With r2SCAN with HSE06 band edges, we obtain for a crystalline HfNb electrode on a-ZrO2, with 7 interfacial O atoms per nm² (remark: a learned potential made the glass; doubtful) an EF − Ev at the interface of 4.367 eV.
Calculations on a Nb3Co electrode on a-HfO2 with r2SCAN with HSE06 band edges (remark: a learned potential made the glass; doubtful) yield an EF − Ev at the interface of 4.106 eV.
With r2SCAN with HSE06 band edges, we obtain for a crystalline Nb3Ti electrode on a-Al2O3, with 4.5 interfacial O atoms per nm² (remark: a learned potential made the glass; doubtful) an EF − Ev at the interface of 4.175 eV.
Calculations on a crystalline W3AlC4 electrode on a-HfO2, with 7 interfacial O atoms per nm² with r2SCAN with HSE06 band edges (remark: a learned potential made the glass; doubtful) yield an EF − Ev at the interface of 3.852 eV.